LaSiGe [P2/c] (2 + 2 superlattice) was studied in PET-MAD-S 1.6 (machine-learned potential), where its G_Hill equals 19.71 GPa, its E_VRH equals 53.60 GPa, its Poisson's ratio from the Hill-averaged bulk and shear moduli equals 0.360, its speed of sound (longitudinal, polycrystalline) equals 3.909 km/s, its speed of sound (shear waves, polycrystal) equals 1.828 km/s and its ΘD (elastic) equals 217.1 K.

C15 HfNi2 was studied in DFT-PBE, where its electronic density of states near the Fermi level (within about 0.4 eV) equals 0.772 states/eV per atom.

Within DFT-PBEsol, monoclinic Ta2TiCN2 [Pm, no. 6] is found to have an electronic density of states near the Fermi level (within about 0.4 eV) of 0.394 states/eV per atom.

Within DFT-PBEsol, a freestanding sheet of ordered In0.5Ga0.5S (bilayer, 180° twist, S on top of Ga) is found to have a calculated Eg (direct) of 1.468 eV.

A freestanding sheet of GaS (bilayer, parallel stacking, S over S) was studied in PET-OMAD-S+D3(BJ) (machine-learned potential), where its interlayer binding energy Eb of the two sheets equals 0.299 J/m².

In3GaTeSeS2 [P3m1] (2 + 2 superlattice) was studied in PBE+D3(BJ), where its V/N equals 27.8 Å³/atom.

A sheet of SnTe2 (two layers, parallel, Te over Te) was studied in DFT (LDA), where its calculated VBM–CBM gap equals 0.00 eV.

hexagonal BiTeF [P6_3mc, no. 186] was studied in PET-MAD-S 1.6 (machine-learned potential), where its formation enthalpy equals -1.23 eV atom⁻¹.

monoclinic CuCoNiGe2 [Pm, no. 6] ((4+4) SL) was studied in DFT-r2SCAN, where its V/N equals 12.7 Å³/atom.

CuPt-ordered GaAs0.5Sb0.5 [R3m, no. 160] was studied in DFT (LDA), where its mass per unit volume equals 5.595 g/cm^3, its mean nearest-neighbor separation equals 2.481 Å, its cell length a equals 4.131 Å, its c-axis length equals 20.26 Å and its mean separation ⟨d⟩ between gallium and its 4 closest neighbors equals 2.532 Å.

ScVSi2 [Pmn21] was studied in PET-OMAD-S (machine-learned potential), where its V/N equals 15.0 Å³/atom.

orthorhombic ordered TiSi0.5Ge0.5 [Pmmm, no. 47] was studied in PET-MAD-S 1.6 (machine-learned potential), where its V/N equals 15.2 Å³/atom.

hexagonal Cs2V2I3Br3 [P-6m2, no. 187] ((1+1) SL) was studied in RPBE (remark: doubtful: it includes the strain energy of another functional's geometry), where its formation enthalpy equals -1.35 eV atom⁻¹.

tetragonal BaSrZr2O6 [P4/mmm, no. 123] was studied in DFT-PBE, where its electron effective mass equals 0.50 mₑ.

Within HSE06@PBE, a freestanding sheet of WSSe (remark: doubtful) is found to have an ionization potential (IP) of 5.20 eV.

orthorhombic ordered Hf0.5Zr0.5V2 [Pmma, no. 51] ((2+2) SL) was studied in DFT-PBEsol (remark: doubtful: it relaxed to a cell whose proportions differ from the given one's by over 8%), where its calculated VBM–CBM gap equals 0.00 eV.

Within PET-OMat-S (machine-learned potential), monoclinic CeYCu2Zn2P4 [Pm, no. 6] ((1+1) SL) is found to have a bulk modulus B of 84 GPa.

orthorhombic TiVO4 [Pnc2, no. 30] was studied in SCAN, where its net magnetization equals 0.17 μB/atom.

Within rev-vdW-DF2, SnGeSeTe [Pmc21] is found to have an electron effective mass of 0.18 mₑ.

Within HSEsol, a freestanding sheet of ZrS2 (bilayer, parallel stacking, S above subsurface S) is found to have an electron affinity χ of 5.20 eV.

Within DFT (LDA), trigonal CdMnO2 [P3m1, no. 156] (remark: not the ground state) is found to have a mass per unit volume of 6.013 g/cm^3, a mean nearest-neighbor separation of 2.011 Å, a cell length a of 3.392 Å, a c-axis length of 5.524 Å and a mean separation ⟨d⟩ between manganese and its 4 closest neighbors of 1.991 Å.

Within DFT (LDA), hexagonal TiClF [P6_3/mmc, no. 194] is found to have a cell length a of 4.037 Å, a c-axis length of 7.761 Å, a mass per unit volume of 3.102 g/cm^3, a mean nearest-neighbor separation of 2.070 Å and a mean separation ⟨d⟩ between titanium and its 2 closest neighbors of 1.940 Å.

orthorhombic Fe4MnPtPd2 [Pmmm, no. 47] ((1+1) SL) was studied in DFT-PBE, where its net magnetization equals 1.93 μB/atom.

orthorhombic InAl3As2P2 [Amm2, no. 38] ((3+3) SL) was studied in DFT-r2SCAN, where its mean separation ⟨d⟩ between phosphorus and its 4 closest neighbors equals 2.432 Å.